DFT results

compound & symmetry & case & theory & remark & result \\
\hline
NbMoCN & P6̄m2, #187 & neutral antisite Nb on the Mo sublattice, simulation box of 32 atoms & DFT-PBEsol & - & density of states within about 0.4 eV of the Fermi level 0.367 states/eV per atom \\
La3RhNi2Sn3 & P-62m & (10-10) surface, 19.2 Å film & BEEF-vdW & doubtful: it includes the strain energy of another functional's geometry & surface energy 1.11 J/m2 \\
yttrium disulfide & C2/m, #12 & substitutional La on the Y site, 1 of 8 replaced & DFT-HSE06 & - & calculated widest gap near the Fermi level 2.854 eV; calculated gap between filled and empty levels 2.854 eV \\
(101̄1)-oriented UBi₂O₆ surface & P3̄m1, #164 & 9.5 Å thick film & DFT-HSE06 & - & calculated smallest direct gap 3.062 eV \\
MgYAu₂ & P4/mmm, #123 & - & DFT-r2SCAN & - & volume 20.4 Å³/atom \\
(101̄0)-oriented Zr₃CoNi₂Al₃ surface & P6̄2m, #189 & 5.9 Å thick film & DFT-r2SCAN & - & work function 3.53 eV \\
MgZrN₂ & I4₁/amd, #141 & - & DFT-PBEsol & - & volume 11.3 Å³/atom \\
ThOHCl & R3̄m, #166 & isolated sheet, layer number N = 1 & rVV10 & - & cleavage energy 0.29 J/m2 \\
Chevrel-phase YMo₆Se₈ & - & - & r2SCAN+rVV10 & - & density of states within about 0.4 eV of the Fermi level 0.315 states/eV per atom \\
InGaAlAs₃ & C2, #5 & substitutional Sn on the As site (next to 1 Al, 1 Ga and 2 In), 1 of 18 replaced & DFT-HSE06 & - & substitution energy 2.11 eV \\
(010)-oriented TaNiP surface & Pnma, #62 & 3.6 Å thick film & DFT-HSE06 & - & density of states within about 0.2 eV of the Fermi level 0.192 states/eV per atom \\
(010)-oriented BaZn₂Sb₂ surface & Pnma, #62 & 9.0 Å thick film & DFT (LDA) & - & ionization energy 3.70 eV \\
Ag2MoBr6 & R-3 & - & r2SCAN+rVV10 & - & lattice constant a 6.861 Å; lattice constant c 17.80 Å; density 5.429 g/cm³; mean distance to the nearest neighbour 2.620 Å; mean spacing of the layers 5.935 Å \\
SrRuRhSi₂ & I4̄m2, #119 & - & DFT-PBEsol & without LO-TO splitting & top optical phonon 383 cm-1 \\
(010)-oriented Pb₅SnTe₆ surface & C2/m, #12 & 13.6 Å thick film & WC & - & electron affinity 3.72 eV \\
Au₅Ag₄Zn₄ & P1̄, #2 & neutral Ag vacancy defect, simulation box of 26 atoms & DFT-PBEsol & doubtful & density of states within about 0.4 eV of the Fermi level 0.305 states/eV per atom \\